Computed values

a-Al<sub>2</sub>O<sub>3</sub>/a-InGaZn<sub>4</sub>O<sub>7</sub> interface with a nearby oxygen vacancy, site in the amorphous Al<sub>2</sub>O<sub>3</sub> film, 3.0 Å off interface 1, CN = 3 (Al) by HISS (remark: one site in one model; one charge is only metastable; the defect moves or rebonds away from this site; includes a wider rearrangement of the stack; not converged with the cell's size; a lower structure may be missing; the same calculation in HSE06 missed its lab check) => ε(+2/+1) − E<sub>VBM</sub>, a-InGaZn<sub>4</sub>O<sub>7</sub> 5.68 eV